Q: What does r²SCAN+rVV10 give for Sc$_4$Sb$_3$Te (space group Cmmm)?
A: The bulk elastic modulus is 72 GPa.

Task: estimate the r2SCAN result for YIrB$_4$ (space group Cmmm).
Answer: bulk elastic modulus 236 GPa

Task: estimate the r2SCAN result for MgNi$_7$P$_2$ (space group I4/mmm).
Answer: bulk elastic modulus 178 GPa

Task: estimate the r2SCAN result for Sc$_5$Pd$_2$Bi (space group I4/mcm).
Answer: bulk elastic modulus 81 GPa

Q: What does r2SCAN give for LaTi$_2$Co$_2$ (space group I4/mmm)?
A: The bulk elastic modulus is 110 GPa.

Task: estimate the r2SCAN result for SrCuInP2 (space group C2/m).
Answer: bulk elastic modulus 45 GPa

Q: What does r2SCAN give for Li$_2$AuGa (space group F$\bar{4}$3m)?
A: The bulk elastic modulus is 69 GPa.

Q: What does r²SCAN+rVV10 give for BaSrRhCu (space group R3m)?
A: The bulk elastic modulus is 26 GPa.

Task: estimate the r2SCAN result for Ir$_5$In$_2$Sn$_5$ (space group I4mm).
Answer: bulk elastic modulus 155 GPa

Q: What does r²SCAN+U give for LiFe(SeO3)2 (space group I-42d)?
A: The bulk elastic modulus is 45 GPa.

Q: What does r2SCAN give for L12 HoGa$_3$?
A: The bulk elastic modulus is 76 GPa.

Q: What does r2SCAN give for Ca$_2$PtZn (space group Amm2)?
A: The bulk elastic modulus is 49 GPa.

Task: estimate the r2SCAN result for CuZnP (space group R3m).
Answer: bulk elastic modulus 90 GPa

Task: estimate the r2SCAN result for Ni$_3$PdGa$_3$Al (space group R3).
Answer: bulk elastic modulus 163 GPa

Q: What does r2SCAN give for BaMg3Pt2 (space group C2/m)?
A: The bulk elastic modulus is 59 GPa.

Task: estimate the r2SCAN result for Sr$_3$MgZn$_3$ (space group Cmcm).
Answer: bulk elastic modulus 28 GPa

Q: What does r2SCAN give for TiPtGa (space group P6$_3$/mmc)?
A: The bulk elastic modulus is 170 GPa.

Task: estimate the r2SCAN result for InTa$_3$O$_9$ (space group P2$_1$/m).
Answer: bulk elastic modulus 127 GPa

Q: What does r²SCAN+rVV10 give for C4H8Br4STe (space group P-1)?
A: The bulk elastic modulus is 11 GPa.

Task: estimate the r²SCAN+rVV10 result for C$_{14}$H$_{15}$NO$_2$ (space group P$\bar{1}$).
Answer: bulk elastic modulus 13 GPa

Task: estimate the r2SCAN result for Ag2ZnIn (space group P4/mmm).
Answer: bulk elastic modulus 82 GPa

Q: What does r2SCAN give for Ca$_6$N$_2$Se$_3$ (space group R$\bar{3}$c)?
A: The bulk elastic modulus is 57 GPa.

Task: estimate the r2SCAN result for YbGa$_2$ (space group P6/mmm).
Answer: bulk elastic modulus 54 GPa

Task: estimate the r2SCAN result for Ca$_4$GaSn$_3$ (space group Pmm2).
Answer: bulk elastic modulus 42 GPa

Q: What does r2SCAN give for Zr2Cu3Al (space group P63/mmc)?
A: The bulk elastic modulus is 128 GPa.

Q: What does r²SCAN+rVV10 give for Ba$_2$Bi$_2$O$_2$S$_3$ (space group C2/m)?
A: The bulk elastic modulus is 48 GPa.

Q: What does r2SCAN give for BaCa$_2$Mg$_3$ (space group P4/mmm)?
A: The bulk elastic modulus is 22 GPa.

Q: What does r2SCAN give for WCrSi$_4$ (space group C2/m)?
A: The bulk elastic modulus is 221 GPa.

Task: estimate the r²SCAN+U result for Tl$_2$MnF$_6$ (space group Fm$\bar{3}$m).
Answer: bulk elastic modulus 24 GPa

Q: What does r2SCAN give for Y$_4$RuBi (space group C2/c)?
A: The bulk elastic modulus is 48 GPa.

Task: estimate the r2SCAN result for Ag$_2$HgO$_2$ (space group P4$_3$2$_1$2).
Answer: bulk elastic modulus 54 GPa

Q: What does r²SCAN+rVV10 give for Y$_4$AuTeSe$_2$ (space group P2/m)?
A: The bulk elastic modulus is 72 GPa.